First-principles data

* S GB diffusion in fcc Ir (along the Σ7 (321)[-111] symmetric tilt GB): r²SCAN (remark: this method missed its lab check) energy of the substitutional S above the most stable state of S there 0.00 eV, energy of the pair of substitutional S and a vacancy on Ir sites above the most stable state of S there 0.68 eV, energy of the S interstitial or interstitialcy above the most stable state of S there 1.12 eV
* boundary diffusion of S along the commensurate (coincidence) Ir(111)/3C-SiC(111) interface, Si termination, matched at 4:3 surface cells, rotated by 30°, SiC strained by 1.9% and 1.9%: RPBE (remark: the same calculation in r2SCAN missed its lab check; an idealized interface) energy of the substitutional S above the most stable state of S there 0.00 eV, energy of the pair of substitutional S and a vacancy on Ir sites above the most stable state of S there 0.42 eV, energy of the S interstitial or interstitialcy above the most stable state of S there 1.46 eV